Calculated properties

According to HSE06, Mg<sub>4</sub>S<sub>4</sub>SeZn (R3m) has a net moment of 0.00 μB per atom.